CsBi5Te8 (C2/m) / r²SCAN, of the electrons alone, at long wavelengths / refractive index: 3.964 / birefringence: 0.642
TlCuSn4Te5 (I-4) / r²SCAN / energy of formation: -0.2 eV per atom
CaAlBS4 (I-4) / r²SCAN / calculated least direct gap: 3.44 eV
RbKTe2 (P-62m) / r²SCAN+rVV10 / energy of formation: -1.0 eV per atom
CsWAsO6 (P312) / r²SCAN / volume: 17 Å³ per atom
Li2CaTa2O7 (I4/mmm) / r²SCAN / mean electron mass: 0.46 electron masses
PbZrS3 (Pnma) / r²SCAN+rVV10 / net moment: 0.0 μB per atom
Cs2Au3 (Immm) / r²SCAN+rVV10, for the best-conducting or the mean polarisation / energy of the lowest plasmon for the best-conducting or the mean polarisation: 14.24 eV